Calculated properties

Task: estimate the r2SCAN+rVV10 result for a single Ni adatom on Ta(110).
Answer: distance to the nearest Ta atom (at the easiest hop's saddle) 2.37 Å, height above the clean surface's outermost atom (at the easiest hop's saddle) 1.80 Å, Bader charge (at the easiest hop's saddle) -0.62 e and magnitude of its Hirshfeld spin moment (at the easiest hop's saddle) 0.00 μB